Calculated properties

formula	space group	functional	remark	excess enthalpy over a mechanical mixture of Cmcm RbAuS and Cmcm RbAuSe [meV per atom]
Rb2Au2SeS	Amm2	r²SCAN50	doubtful: it includes the strain energy of another functional's geometry	2.181